Computed values

C14H6Ag2N2NiO10 in P-1, No. 2 was studied in r2SCAN+rVV10 shifted to the HSE06 gap, where its direct-transition absorption onset at α = 1 × 10⁴ cm⁻¹ equals 3.60 eV, its calculated absorption onset relative to the band gap equals 0.22 eV, its direct-transition absorption onset at α = 10 × 10⁴ cm⁻¹ equals 4.05 eV, its optical absorption coefficient for vertical transitions at a wavelength of 589 nm equals 0.00 per μm and its ideal PCE at 0.5 μm absorber thickness (direct transitions only) equals 1.0 %. C10H8BrNO3 in P2_1, No. 4 was studied in r2SCAN+rVV10 shifted to the HSE06 gap, where its direct-transition absorption onset at α = 1 × 10⁴ cm⁻¹ equals 3.87 eV, its calculated absorption onset relative to the band gap equals 0.10 eV, its direct-transition absorption onset at α = 10 × 10⁴ cm⁻¹ equals 4.08 eV, its optical absorption coefficient for vertical transitions at a wavelength of 589 nm equals 0.00 per μm and its ideal PCE at 0.5 μm absorber thickness (direct transitions only) equals 0.1 %. Ac3O4At in P4/mmm, No. 123 was studied in r2SCAN shifted to the HSE06 gap, where its direct-transition absorption onset at α = 1 × 10⁴ cm⁻¹ equals 3.71 eV, its calculated absorption onset relative to the band gap equals 0.21 eV, its direct-transition absorption onset at α = 10 × 10⁴ cm⁻¹ equals 4.92 eV, its optical absorption coefficient for vertical transitions at a wavelength of 589 nm equals 0.00 per μm and its ideal PCE at 0.5 μm absorber thickness (direct transitions only) equals 0.5 %. Cu3Zn(OH)6Cl2 in P-3m1, No. 164 was studied in r2SCAN+rVV10 shifted to the HSE06 gap, where its direct-transition absorption onset at α = 1 × 10⁴ cm⁻¹ equals 4.13 eV, its calculated absorption onset relative to the band gap equals 0.33 eV, its direct-transition absorption onset at α = 10 × 10⁴ cm⁻¹ equals 5.20 eV, its optical absorption coefficient for vertical transitions at a wavelength of 589 nm equals 0.00 per μm and its ideal PCE at 0.5 μm absorber thickness (direct transitions only) equals 0.0 %. Within r2SCAN+rVV10 shifted to the HSE06 gap, C12H20N4O12P4 in P-1 is found to have a direct-transition absorption onset at α = 1 × 10⁴ cm⁻¹ of 5.06 eV, a calculated absorption onset relative to the band gap of 0.13 eV, a direct-transition absorption onset at α = 10 × 10⁴ cm⁻¹ of 5.52 eV, an optical absorption coefficient for vertical transitions at a wavelength of 589 nm of 0.00 per μm and an ideal PCE at 0.5 μm absorber thickness (direct transitions only) of 0.0 %. C14H15FO3S in P-1, No. 2 was studied in r2SCAN+rVV10 shifted to the HSE06 gap, where its direct-transition absorption onset at α = 1 × 10⁴ cm⁻¹ equals 4.40 eV, its calculated absorption onset relative to the band gap equals 0.04 eV, its direct-transition absorption onset at α = 10 × 10⁴ cm⁻¹ equals 4.41 eV, its optical absorption coefficient for vertical transitions at a wavelength of 589 nm equals 0.00 per μm and its ideal PCE at 0.5 μm absorber thickness (direct transitions only) equals 0.0 %. ScVO3 in R-3, No. 148 was studied in r2SCAN+U shifted to the HSE06 gap, where its direct-transition absorption onset at α = 1 × 10⁴ cm⁻¹ equals 2.81 eV, its calculated absorption onset relative to the band gap equals 0.11 eV, its direct-transition absorption onset at α = 10 × 10⁴ cm⁻¹ equals 3.05 eV, its optical absorption coefficient for vertical transitions at a wavelength of 589 nm equals 0.00 per μm and its ideal PCE at 0.5 μm absorber thickness (direct transitions only) equals 6.2 %. Gd2TiO5 in Pnma was studied in r2SCAN shifted to the HSE06 gap, where its direct-transition absorption onset at α = 1 × 10⁴ cm⁻¹ equals 5.28 eV, its calculated absorption onset relative to the band gap equals 0.13 eV, its direct-transition absorption onset at α = 10 × 10⁴ cm⁻¹ equals 5.51 eV, its optical absorption coefficient for vertical transitions at a wavelength of 589 nm equals 0.00 per μm and its ideal PCE at 0.5 μm absorber thickness (direct transitions only) equals 0.0 %.